Task: estimate the transition-state theory on r2SCAN+rVV10 result for the reaction HfCl4 → HfCl3* + Cl* at a full inhibitor layer of 2,2,6,6-tetramethyl-3,5-heptanedione (enol) (bound by Hthd → C11H19O2* + ½ H2; 1.3 per nm²) on bare W(110) surface (1.48 nm² supercell, gas pressure 10 Pa) (remark: not checked against measurements; from a constrained structure, not a true saddle; the top may be a constrained point on the way into the layer; with estimated vibrations).
Answer: log10 of the net rate per site in s⁻¹ at 150 °C, ignoring competing reactions -3.6, log10 of the net rate per site in s⁻¹ at 250 °C, ignoring competing reactions -3.1 and log10 of the net rate per site in s⁻¹ at 350 °C, ignoring competing reactions -2.9

Task: estimate the r2SCAN+rVV10//rev-vdW-DF2 result for the reaction SiH3N(C(CH3)(NCH(CH3)2))(CH(CH3)2)* → SiH2N(C(CH3)(NCH(CH3)2))(CH(CH3)2)* + H* on Si-terminated CoSi2(111) (remark: the same calculation in rev-vdW-DF2 missed its lab check).
Answer: energy barrier for the surface reaction from the adsorbed initial state 0.32 eV and energy of the activated complex relative to the reactant in the gas phase -0.80 eV

Q: What does RPBE//rev-vdW-DF2 give for Rh(cyclo[CCHCHCHCH]) adsorbed on Si-terminated MnP-type RhSi(011) (axes b < a < c) (remark: the same calculation in rev-vdW-DF2 missed its lab check)?
A: The E_form (ref. Rh(s), CH4(g), H2(g)) is 6.43 eV.

Q: What does HSE06 hybrid DFT give for Si on Zn's site next to a vacancy of Zn in wurtzite ZnO [P63mc] (charge +1, spin 1/2, about C1 symmetry, nucleus: O with 3 Zn at 2.00 to 2.01 Å, with the most spin)?
A: The spin-up minus spin-down p occupation in the atom's PAW sphere is 0.689 electrons.

Q: What does r2SCAN meta-GGA give for S on As's site in zinc-blende GaAs [F-43m] (charge +1)?
A: The S–Ga distance to the 4 nearest Ga neighbors is 2.49 angstrom and the force constant k of the S–Ga stretch (4 nearest Ga atoms) is 2.1 eV/Å².

Q: What does LAK on r2SCAN geometries give for an O atom (bonded to 1 In and 2 Zn at 1.85 to 2.11 Å) in amorphous In-Ga-Zn oxide (In:Ga:Zn = 2:1:2) (defect-free, quenched sample 4) (remark: such values missed their lab check; a learned potential made the glass)?
A: The ¹⁷O QCC (C_Q) is 4.82 MHz.

Q: What does HSE06 (relaxed in HSE06) give for an intact N2 molecule in the interstitial space of amorphous In–Ga–Zn oxide (In/Ga/Zn = 3/1/2) (EF = E_CBM, with respect to N2(g), site bordering a void, geometry at charge 0: N2 molecule, both N atoms without metal bonds) (remark: a learned potential made the glass; not checked against measurements; without dispersion; one site in one model)?
A: The formation energy of the defect in the 0 charge state is 0.19 eV.

Task: estimate the r2SCAN+rVV10 result for the reaction HBr(g) → Br(surface) + 1/2 H2(g) on initially bare Ir(111), after adsorbing 7.9 Br per nm² (0.76 nm² cell) (remark: this method missed its lab check).
Answer: coverage-averaged reaction energy, 0 → this coverage -1.20 eV

Task: estimate the r2SCAN on HSE06 geometries result for Fe replacing Si (FeSi) in alpha-quartz silica (charge +1, spin 3/2, about C2 symmetry, nucleus: Si with 4 O at 1.60 to 1.69 Å, 3.13 Å from the atom with the most spin, mean of 2 alike).
Answer: spin density integrated over the atom's Voronoi cell 0.009 electrons

Task: estimate the DD-PBE0 on HSE06 geometries result for the Mg–vacancy complex (MgGa–VN) in gallium nitride (charge +1, spin 1/2, about Cs symmetry, nucleus: N with 4 Ga at 1.90 to 1.97 Å, 1.9 Å from the atom with the most spin, mean of 2 alike) (remark: this charge is never the stable one).
Answer: isotropic part of the nitrogen-14 hyperfine tensor 5.29 MHz, dipolar hyperfine coupling T of ¹⁴N (A∥ = A_iso + 2T) 1.62 MHz, e²Qq/h (¹⁴N) 0.72 MHz and spin density integrated over the atom's Voronoi cell 0.031 electrons

Q: What does HSE06 hybrid DFT give for interstitial H near the interface of pseudomorphic Si on Si0.75Ge0.25(001) (Si0.75Ge0.25 side of interface 1, 8.2 Å in, coordinated by 2 Si when charged +1 and by 1 Si when charged -1) (remark: one site in one model)?
A: The total spin moment in charge state 0 is 1 μ_B, the nearest-neighbour distance of the H atom (H–Si), q = 0 is 1.634 angstrom, the intrinsic atomic orbital (IAO) partial charge of H in charge state 0 is -0.11 e and the largest Hirshfeld-projected spin on any one atom, an Si atom, charge state 0 is 0.19 μ_B.

Q: What does r2SCAN meta-GGA give for Mg replacing Hf (MgHf) in zircon-type hafnium silicate?
A: The Q_Bader(Mg), q = 0 is 1.79 e and the Q_Bader(Mg), q = -2 is 1.80 e.

Task: estimate the RPBE ΔSCF on r2SCAN+rVV10 geometries result for an O atom (in CHO2; bonded to C, and to 2 Mo of the surface) of reacted HCOOH (split into CHO2 (on Mo) and H (on O)) on Mo(110) surface with a 1/2 ML (2×1) oxygen overlayer in threefold sites (adsorbed at a surface density of 0.89 × 10¹⁴ per cm²) (remark: not checked against measurements; other products may be lower).
Answer: O 1s core-electron binding energy shift (ΔCEBE) relative to O bound to C in an isolated HCOOH molecule once the adsorbate-free substrate's work function is added -1.85 eV

Q: What does r2SCAN meta-GGA give for an In atom (bonded to 6 O; 2.76 Å from the defect) at interstitial H (charge -1; as a hydroxyl; nearest metals Zn at 2.4 Å, Zn at 2.6 Å, Ga at 2.7 Å, In at 2.8 Å and In at 2.8 Å) in amorphous indium gallium zinc oxide with an atomic ratio of In:Ga:Zn = 4:2:3 (remark: such values missed their lab check, which had only other elements; a learned potential made the glass; metals trap two of the electrons, and in HSE06 such forms are almost never as stable as charge +1)?
A: The ¹¹⁵In C_Q is -97 MHz and the quadrupole asymmetry parameter η is 0.66.

Q: What does harmonic transition-state theory on r2SCAN+rVV10//rev-vdW-DF2 give for MoNI* dissociation to MoI* and N* on β-Mo2N(001) (Mo/N termination) (remark: the same calculation in rev-vdW-DF2 missed its lab check on barriers; the barrier may be far too high, as the path may not begin at the reactant's lowest pose)?
A: The base-10 logarithm of the forward reaction rate constant in s⁻¹ at 200 °C is -1.1, the base-10 logarithm of the forward reaction rate constant in s⁻¹ at 300 °C is 1.4, the base-10 logarithm of the forward reaction rate constant in s⁻¹ at 400 °C is 3.1 and the lg(k_rev/s⁻¹) at 300 °C, site-normalised, unit coverages is 6.4.

Q: What does r2SCAN meta-GGA give for an In atom (bonded to 6 O; 2.85 Å from the defect) at interstitial H (charge -1; as H on metal; nearest metals In at 1.8 Å, In at 2.0 Å, In at 2.9 Å, In at 2.9 Å and In at 3.0 Å) in amorphous In-Zn oxide (In:Zn = 1:1) (remark: such values missed their lab check, which had only other elements; a learned potential made the glass; usually not the lowest form at this charge)?
A: The ¹¹⁵In C_Q is 253 MHz and the quadrupole asymmetry parameter η is 0.51.

Q: What does r2SCAN+rVV10 give for a freestanding HfO2 membrane with (011) faces and 8 cation layers, derived from the polar oIII polymorph (Pca2_1) (c as the polar axis, uptake of 5 H2O per surface in a 37 Å² cell) (remark: not checked against measurements; some molecules are loosely bound and turn easily; sensitive to the arrangement of H; the k-mesh can miss a band edge)?
A: The Eea relative to the bulk conduction-band edge (positively polarised face) is 0.00 eV and the electron affinity (EA) based on the bulk conduction band edge, on the face with negative polarisation charge is 2.50 eV.

Task: estimate the transition-state theory on rev-vdW-DF2//r2SCAN+rVV10 result for the reaction Cl* + SiH3* → SiH3Cl (ligand's removal by a reducing agent's fragment; following SiH3Cl → SiH3* + Cl*; the grafted Si is bonded to three Ru of the surface) on bare Ru(0001) (1.01 nm² cell) (remark: not checked against measurements; other bonds change too; the products lie above the transition state).
Answer: log10 k (s⁻¹) for barrier crossing from the initial state of the path, 100 °C 2.3, log10 k (s⁻¹) for barrier crossing from the initial state of the path, 200 °C 4.7, log10 k (s⁻¹) for barrier crossing from the initial state of the path, 300 °C 6.2 and log10 k (s⁻¹) for barrier crossing from the initial state of the path, 400 °C 7.2

Task: estimate the RPBE//rev-vdW-DF2 result for NbCl2* on Si-terminated NbSi2(10-12) (remark: the same calculation in rev-vdW-DF2 missed its lab check; the surface itself rearranges).
Answer: E_form (ref. Nb(s), HCl(g), H2(g)) -2.26 eV

Task: estimate the PBE0-D3(BJ) result for the gas-phase reaction Al(MeCp)I2 → AlHI2 + cyclo[C(CH2)CHCHCHCH] (remark: not checked against measurements).
Answer: molar reaction enthalpy at 298 K 224.1 kJ mol⁻¹ and reaction entropy at 298 K and 1 bar 162 J/(mol K)

Q: What does DD-r2SCAN give for Ni replacing Si (NiSi) in 4H-silicon carbide [P6_3mc, No. 186] (at a hexagonal (h) Si lattice site, total spin moment 2 μB in the 0 charge state and 3 μB in the -1 charge state) (remark: such values missed their lab check)?
A: The vertical PL energy, conduction band electron captured by the defect at q = 0 is 2.27 eV, the vertical photoionization energy for electron emission from charge state -1 is 2.81 eV, the vertical luminescence energy for valence-band hole capture, initial defect charge -1 is 0.70 eV and the vertical hole photoionization energy of the defect in charge state 0 is 1.24 eV.

Q: What does r2SCAN+rVV10 give for one Cr atom on free-standing monolayer 1T-PtSe2 with two Se vacancies, one in each face and as close as they can be (remark: this method missed its lab check; a lower state that displaces an atom of the sheet isn't counted)?
A: The −ΔE_ads at the most stable site, relative to the free atom is 3.70 eV, the energy relative to bulk Cr at its deepest site is 0.05 eV and the ΔE_min (ref. adatom on pristine sheet) is -2.02 eV.

Q: What does PBEsol ΔSCF on r2SCAN+rVV10 geometries give for a surface In atom (bonded to 4 O, and to F of the adsorbate; 1.0 Å below the adsorbate-free surface's top heavy atom) beside intact adsorbed XeF2 on bare a-InGaZnO4 (adsorbed at a surface density of 0.86 × 10¹⁴ per cm²) (remark: its lab check passed, but had no case like this; one small patch, and a learned potential made the glass; at best metastable, as a reacted form is lower)?
A: The ΔEB(In 3d5/2) relative to the substrate line is -0.17 eV.

Task: estimate the PBE0-D3(BJ) result for the gas-phase reaction SbCl2I → SbCl2 + I.
Answer: interatomic distance from antimony to the iodine atom of the leaving ligand in the reactant 2.706 angstrom, total Mayer-Wiberg bond order to the leaving ligand 0.98, k_rel (relaxed force constant) of the bond undergoing dissociation 149 N/m, q_Bader(LG), reactant (LG = leaving group) -0.33 e and non-ZPE-corrected dissociation energy to fragments in their unrelaxed geometries 245 kJ mol⁻¹